Calculations on a freestanding 0.49-nm-thick (100)-oriented thin film of cubic PtAl (P2₁3) (4 atomic layers, both faces Al/Pt-terminated and cut 0.92 Å above the next Al/Pt layer, 300 K, current along the more conductive in-plane <100> axis) with PBEsol on rescaled r2SCAN geometries (remark: not checked against measurements) yield a G_ball/W of 4.33 G₀/nm, a conductance per unit cross-section in the ballistic limit of 0.688 ×10¹⁵ S/m², an area-normalized ballistic conductance relative to bulk of 3.30 and a σ/σ_bulk (same constant τ) of 3.94.

Calculations on a freestanding 1.95-nm-thick (001)-oriented thin film of tetragonal molybdenum disilicide (I4/mmm) (15 atomic layers, both faces Si-terminated and cut 1.29 Å above the next Mo layer, 300 K, current along [010]) with DFT-r2SCAN (remark: not checked against measurements) yield a ballistic conductance per unit width at E − EF = -0.2 eV of 5.86 G₀/nm, a ballistic conductance per unit width at E − EF = -0.1 eV of 4.87 G₀/nm, a ballistic conductance per unit width at E − EF = +0.1 eV of 5.12 G₀/nm and a ballistic conductance per unit width at E − EF = +0.2 eV of 5.69 G₀/nm.

Calculations on a freestanding 3.07-nm-thick (100)-oriented thin film of orthorhombic nickel monosilicide (Pnma) (48 atomic layers, both faces Si-terminated and cut 0.87 Å above the next Ni layer, 300 K, current along [001]) with RPBE on rescaled r2SCAN geometries (remark: not checked against measurements) yield a ballistic conductance per unit width at E − EF = -0.2 eV of 14.7 G₀/nm, a ballistic conductance per unit width at E − EF = -0.1 eV of 15.5 G₀/nm, a ballistic conductance per unit width at E − EF = +0.1 eV of 16.5 G₀/nm and a ballistic conductance per unit width at E − EF = +0.2 eV of 16.9 G₀/nm.

Calculations on a freestanding 3.05-nm-thick (110)-oriented thin film of cubic platinum (Fm3̄m) (22 atomic layers, 300 K, current along [001]) with DFT-PBEsol (remark: not checked against measurements) yield a ballistic conductance per unit width at E − EF = -0.2 eV of 67.0 G₀/nm, a ballistic conductance per unit width at E − EF = -0.1 eV of 70.9 G₀/nm, a ballistic conductance per unit width at E − EF = +0.1 eV of 58.0 G₀/nm and a ballistic conductance per unit width at E − EF = +0.2 eV of 47.3 G₀/nm.

Calculations on a freestanding 1.17-nm-thick (001)-oriented thin film of tetragonal tantalum arsenide (I4₁md) (8 atomic layers, unlike faces with the top one Ta-terminated, 300 K, current along the more conductive in-plane <100> axis) with RPBE on rescaled r2SCAN geometries (remark: not checked against measurements; a lower magnetic state may have been missed) yield a G_ball/W of 5.11 G₀/nm, a conductance per unit cross-section in the ballistic limit of 0.335 ×10¹⁵ S/m², an area-normalized ballistic conductance relative to bulk of 8.27, a σ/σ_bulk (same constant τ) of 5.29 and a majority-spin fraction of the ballistic conductance of 50 %.

With PBEsol + non-self-consistent spin-orbit coupling on rescaled r2SCAN geometries, we obtain for a free-standing 3.02 nm thick (0001) film of MoP (P-6m2) (19 atomic layers, both faces Mo-terminated, 300 K, current along [11-20]) (remark: not checked against measurements) a G_ball/W of 23.9 G₀/nm, a conductance per unit cross-section in the ballistic limit of 0.616 ×10¹⁵ S/m², an area-normalized ballistic conductance relative to bulk of 0.982 and a σ/σ_bulk (same constant τ) of 0.691.

Calculations on a freestanding 0.75-nm-thick (100)-oriented thin film of cubic ruthenium aluminide (Pm3̄m) (5 atomic layers, both faces Al-terminated, 300 K, current along [010]) with RPBE on rescaled r2SCAN geometries (remark: not checked against measurements) yield a G_ball/W of 4.76 G₀/nm, a conductance per unit cross-section in the ballistic limit of 0.489 ×10¹⁵ S/m², an area-normalized ballistic conductance relative to bulk of 0.394 and a σ/σ_bulk (same constant τ) of 0.451.

Calculations on a freestanding 1.16-nm-thick (100)-oriented thin film of cubic iridium (Fm3̄m) (6 atomic layers, with 6.7 N atoms/nm² adsorbed in an ordered layer on the top face, 300 K, current along [011]) with DFT-r2SCAN (remark: not checked against measurements; the adsorbed layer is unstable against desorbing as molecules) yield a G_ball/W of 18.6 G₀/nm, a conductance per unit cross-section in the ballistic limit of 1.24 ×10¹⁵ S/m², an area-normalized ballistic conductance relative to bulk of 0.620, a σ/σ_bulk (same constant τ) of 0.407 and a ballistic conductance relative to the clean film along the same crystal direction of 0.734.